Formula; Symmetry; Case; Functional; Remark; Result
rhodium aluminide; Pm-3m; V_Rh–Ar complex, Ar coordinated by 8 Al and 6 Rh; r²SCAN; -; "partial charge on argon from Bader analysis -0.40 e; argon atomic volume V from Bader partitioning 15.2 Å3"
wolfram; Im-3m; Ar_{i} migration, rate-limiting transition state for 3D diffusion, Ar adjacent to 5 W; r²SCAN; -; "partial charge on argon from Bader analysis -0.61 e; argon atomic volume V from Bader partitioning 11.6 Å3"
SnO2 in the amorphous state; -; one Ar atom, at one cell's bottleneck, in a ring of 5 Sn and 5 O atoms, centred 1.63 Å from the nearest atom of the undisturbed glass, closest contact Ar to O 2.40 Å, at the transition state; r2SCAN+rVV10; "a learned potential made the glass; bonds of the glass change"; "Bader atomic charge Q(Ar) -0.01 e; displacement of the most displaced atom of the amorphous host 1.95 Å; distortion energy of the glass matrix 3.23 eV; strain energy remaining after removal of the gas 1.06 eV"
cobalt metal; Fm-3m; argon interstitial, FM, another low-lying configuration, Ar replaces one Co and ejects it, 13-fold Co coordination of Ar, host Co off-lattice, 0.08 Å from the nearest perfect-lattice Co site; RPBE; -; "partial charge on argon from Bader analysis -0.18 e; argon atomic volume V from Bader partitioning 14.2 Å3; μ(Ar) 0.04 Bohr magnetons; total magnetic moment change ΔM with respect to the pristine host -1.5 Bohr magnetons"